DFT results

[harmonic transition-state theory on optB88-vdW//rev-vdW-DF2] elementary step MoHOCl2* + * → MoOCl2* + H* on Mo(110) (remark: the same calculation in rev-vdW-DF2 missed its lab check on barriers; a pose with a barely broken bond is lower; only an estimate, as no saddle converged): log10 of the forward rate constant in s⁻¹ at 200 °C = 12.6, log10 of the forward rate constant in s⁻¹ at 300 °C = 12.8, log10 of the forward rate constant in s⁻¹ at 400 °C = 12.9